monoclinic Pd5Te (C2/m) by r²SCAN -> reflectance (450 nm) 52 %, reflectance (550 nm) 56 %, reflectance (633 nm) 62 %, reflectance (650 nm) 62 %
orthorhombic Tm3Cu4Sn4 (Immm) by r²SCAN -> reflectance (450 nm) 50 %, reflectance (550 nm) 47 %, reflectance (633 nm) 48 %, reflectance (650 nm) 50 %
tetragonal CrRu3Si2 (P4/mmm) by r²SCAN -> reflectance (450 nm) 51 %, reflectance (550 nm) 52 %, reflectance (633 nm) 55 %, reflectance (650 nm) 56 %
hexagonal YRh6P4 (P-6) by r²SCAN -> reflectance (450 nm) 51 %, reflectance (550 nm) 50 %, reflectance (633 nm) 49 %, reflectance (650 nm) 48 %
tetragonal ScTaNi4Al2 (P4/mmm) by r²SCAN -> reflectance (450 nm) 45 %, reflectance (550 nm) 45 %, reflectance (633 nm) 39 %, reflectance (650 nm) 37 %
rhombohedral Sc2Zr3 (R-3m) by r²SCAN -> reflectance (450 nm) 49 %, reflectance (550 nm) 52 %, reflectance (633 nm) 57 %, reflectance (650 nm) 57 %
monoclinic Zr2Pd4Pt (C2/m) by r²SCAN -> reflectance (450 nm) 49 %, reflectance (550 nm) 47 %, reflectance (633 nm) 47 %, reflectance (650 nm) 48 %
tetragonal SmAgAs2 (P4/nmm) by r²SCAN -> reflectance (450 nm) 40 %, reflectance (550 nm) 45 %, reflectance (633 nm) 46 %, reflectance (650 nm) 47 %